| Formula | Case | Theory | Remark | Result |
|---|---|---|---|---|
| α-AlF3 (01-12) surface with one additional AlF3 unit on it | ligand transfer F* + Zn(acac)2 → acac* + ZnF(acac), which hands acac to the added Al atom (originally bonded to 5 F), 1.92 nm² cell | r²SCAN+rVV10 | the product has a lower form | ZPE(separated products) − ZPE(separated reactants) 0.00 eV |
| ZnF2(110) with a single extra ZnF2 formula unit | ligand transfer F* + Al(CH3)3 → CH3* + AlF(CH3)2, which hands CH3 to the added Zn atom (originally bonded to 5 F), 1.65 nm² cell | r²SCAN+rVV10 | a surface atom is also pulled from its site | ZPE(separated products) − ZPE(separated reactants) 0.02 eV |
| bare Cu(111) | reaction Cu(acac)2 → Cu(acac)* + acac* (dissociative adsorption), 0.88 nm² cell | r²SCAN+rVV10 | - | zero-point energy correction to the reaction energy from the separated reactants to the product -0.06 eV |
| α-quartz SiO2(0001) with a silanol number of 9.7 OH/nm² (all geminal) | etch step (*O)SiF3 + H(g) → *OH + SiF3(g) (H• breaking the last Si-O back bond, from the O side; once the site has reacted with 1 HF), 1.44 nm² cell | r²SCAN+rVV10 | - | zero-point vibrational energy (ZPVE) correction to the reaction energy, with reactants and products at infinite separation 0.22 eV |
| β-Si3N4(0001) surface with 6.0 NH2/nm² and 6.0 NH/nm² | reaction N-H* + N-Ga(NH2)2* → (N)2Ga(NH2)* + NH3 (condensation; following N-H* + GaMe3 → N-GaMe2* + CH4 and then N-GaMe2* + NH3 → N-GaMe(NH2)* + CH4 and then N-GaMe(NH2)* + NH3 → N-Ga(NH2)2* + CH4; the grafted Ga is bonded to one N and one NH2 of the surface), 1.50 nm² cell | r²SCAN+rVV10 | - | ZPE correction to the reaction energy, to the separated products -0.11 eV |
| non-crystalline Si2N2O with functional groups at areal densities of 1.7 nm⁻² (NH2), 3.4 nm⁻² (OH) and 3.4 nm⁻² (NH) | etch step (*NH)(*O)SiF2 + HF(g) + NH3(g) → (*NH)SiF3 + *OH + NH3(g) (HF breaking the Si-O back bond, with NH3 as the proton's relay; once the site has reacted with 1 HF), at the Si that starts bonded to F at 1.58, F at 1.60, O at 1.62 and N at 1.68 Å, whose 1.62 Å bond breaks, 1.18 nm² cell | r²SCAN+rVV10 | its edge-sharing tetrahedra may be unusually reactive; one patch of a glass that a learned potential made; one site of one small amorphous model; the surface is metastable, as it has a lower form | zero-point vibrational energy (ZPVE) correction to the reaction energy, with reactants and products at infinite separation 0.10 eV |
| F-terminated bixbyite In2O3(111) (3.4 F nm⁻²) | ligand transfer F* + HCOOH → HCOO* + HF, which hands HCOO to a top In atom (originally bonded to 3 O and 3 F), 1.78 nm² cell | r²SCAN+rVV10 | the ligand ends on another atom | ZPE(separated products) − ZPE(separated reactants) -0.10 eV |
| otherwise H-passivated Si(001)-2×1 surface with rebonded SB steps | reaction SiH2CH3* + H* → SiH2* + CH4(g) (elimination from an adsorbed fragment; the group's CH3 leaves with the other site's H) at two neighbouring rebonded atoms at a step's foot (Si-SiH2CH3 and Si-H), 4.73 nm² cell | r²SCAN+rVV10 | other bonds change too; the path's product lies well above the lowest | ZPE correction to the reaction energy, with separated products as the final state -0.01 eV |
| Hf2Si2O5N2 glass | reaction Si-O + H2 → Si-H + H-O of one molecule with one Si-O bond, at one 1.63 Å bond picked for a low product, with the attacked Si bonded to 1 O and 3 N, and the leaving O to 1 Si and 2 Hf at angles of 123° and 126° to the bond | r²SCAN+rVV10 | a learned potential made the glass; other bonds change too | ZPE correction to the reaction energy (from the gas-phase molecule and pristine glass) 0.24 eV |
| hydroxylated Al2O3(0001) of the α phase, with 15.3 bridging OH groups per nm² | reaction O-H* + O-AlH2(NEtMe2)* → (O)2AlH(NEtMe2)* + H2 (later ligand exchange; following O-H* + AlH3(NEtMe2) → O-AlH2(NEtMe2)* + H2; the grafted Al is bonded to one O and one OH of the surface), 1.37 nm² cell | r²SCAN+rVV10 | the product probably has a lower form | ZPE correction to the reaction energy, to the separated products -0.25 eV |
| bare Pt(111) | reaction AlMe2(OiPr) → AlMe(OiPr)* + Me* (dissociative adsorption), 1.07 nm² cell | r²SCAN+rVV10 | its electronic state is in doubt | zero-point energy correction to the reaction energy from the separated reactants to the product 0.03 eV |
| uncovered Co(0001) surface | reaction Mo(CO)6 → Mo(CO)5* + CO* (dissociative adsorption), 0.84 nm² cell | r²SCAN+rVV10 | the product has a lower form | zero-point energy correction to the reaction energy from the separated reactants to the product -0.08 eV |